First-principles data

In5GaAs2Sb4 in P1, #1, neutral As_Sb defect (site 4 of 4), supercell size: 36 atoms
functional: hybrid DFT (HSE06)
computed HOMO-LUMO energy gap ΔE_HL: 0.000 eV

InGa5PSb5 in P3m1, #156
functional: optPBE-vdW
computed HOMO-LUMO energy gap ΔE_HL: 0.000 eV

HfPt3S8 in C2/m, #12, Bi_Pt defect (site 2 of 2), 1/9 substitution
functional: rVV10
computed HOMO-LUMO energy gap ΔE_HL: 0.000 eV

LiTaCoAl in F-43m, #216, neutral V_Ta defect, supercell size: 32 atoms
functional: DD-RSH-CAM
remark: doubtful: the moment doesn't fit the electron count, so bands are partly filled on this k-mesh
computed HOMO-LUMO energy gap ΔE_HL: 0.000 eV
net spin magnetic moment per cell: 10.25 Bohr magnetons
maximum spin magnetic moment on a single atom: 2.038 Bohr magnetons

gamma-indium monoselenide, Hf_In defect (site 2 of 2), 1/14 substitution
functional: DFT (LDA)
computed HOMO-LUMO energy gap ΔE_HL: 0.000 eV

In3N2P in R3, #146, neutral N_P defect (site 2 of 2), supercell size: 24 atoms
functional: DFT (r2SCAN)
computed HOMO-LUMO energy gap ΔE_HL: 0.000 eV

FrRbSb3 in Fmmm, Sn substituting for Sb (site 1 of 2), 1 in 18
functional: DFT-PBEsol
remark: doubtful: it relaxed to a cell whose proportions differ from the given one's by over 8%
computed HOMO-LUMO energy gap ΔE_HL: 0.000 eV

Sr3Al2Ge4 in C2/m, #12, Tl_Al defect, 1/6 substitution
functional: hybrid DFT (HSE06)
computed HOMO-LUMO energy gap ΔE_HL: 0.000 eV

ordered Ge0.9375Si0.0625 in P1, #1, neutral V_Ge defect (site 11 of 15), supercell size: 32 atoms
functional: DFT (r2SCAN)
computed HOMO-LUMO energy gap ΔE_HL: 0.000 eV

arsenic tritelluride in P-1, #2, Si_As defect, 1/14 substitution
functional: rVV10
computed HOMO-LUMO energy gap ΔE_HL: 0.000 eV

W2MoS5Te in P3m1, neutral Mo vacancy, 36-atom cell
functional: r²SCAN+rVV10
remark: doubtful: the moment doesn't fit the electron count, so bands are partly filled on this k-mesh
computed HOMO-LUMO energy gap ΔE_HL: 0.000 eV

CsSrBi in P4/nmm, K substituting for Sr, 1 in 8
functional: DFT-PBEsol
computed HOMO-LUMO energy gap ΔE_HL: 0.000 eV